DFT results

| crystal | symmetry | method | remark | energy of mixing ΔE_mix (reference states: Zn5SeTe4 and Hg5SeTe4, both in space group I-4) [meV atom⁻¹] |
|---|---|---|---|---|
| ordered Zn0.2Hg0.8Se0.2Te0.8 | P1 | vdW-DF-cx | doubtful: it includes the strain energy of another functional's geometry | -4.729 |